- dissociative electron attachment to gas-phase NbF4(NCO) yielding NbF3(NCO)⁻ + F: ωB97M-V//ωB97X-D3(BJ) (remark: not checked against measurements; a ground state's spin is unsure; spin-contaminated) thermochemical reaction threshold ΔE(0 K) 3.31 eV
- loss of F⁻ from TaF5(OH2) on gas-phase electron attachment to leave neutral TaF4(OH2): B2GP-PLYP-D3(BJ)//ωB97X-D3(BJ) (remark: not checked against measurements) thermochemical reaction threshold ΔE(0 K) 2.94 eV